At the OFR2 level, AuInPd in F-43m shows an average DOS within approximately ±0.4 eV of the Fermi level of 0.446 states/eV per atom. According to SG4, PtZrHf2Se7Te in No. 6 (remark: doubtful: it includes the strain energy of another functional's geometry) has a ΔH_mix relative to Hf2Zr2Se7Te (Pm) and Hf2Pt2Se7Te (Pm) of 24.88 meV atom⁻¹. At the LDA level, Hf3BN in No. 160 shows a volume per atom of 14.4 Å^3/atom. At the PET-OMat-S (machine-learned potential) level, Al6Cu2RhPt3 in No. 107 (+1% biaxial strain in the (001) plane) shows a volume per atom of 14.2 Å^3/atom.